Simulation summary

crystal  system  method  remark  quadrupole coupling C_Q of ¹⁷O [MHz]
amorphous Ga-Zn oxide (Ga:Zn = 5:1)  O atom (bonded to 2 Ga and 1 Zn; 2.41 Å from the defect) at an O vacancy (charge 0; the missing O was bonded to 2 Ga and 1 Zn; nearest metals Ga at 1.4 Å, Ga at 1.6 Å, Zn at 2.3 Å, Ga at 2.8 Å and Ga at 3.2 Å)  LAK on r2SCAN geometries  such values missed their lab check; a learned potential made the glass  5.62